First-principles data

1. NiAs-type TiS (11-20), 4.8 Å film: GGA-PBEsol work function Φ 3.7 eV
2. orthorhombic V3SrO7 (Pmmn, No. 59), bismuth substituting for vanadium (Bi_V) (9-fold site), 1 in 12: GGA-PBEsol total spin moment per cell 10 Bohr magnetons, maximum local spin moment 0.722 Bohr magnetons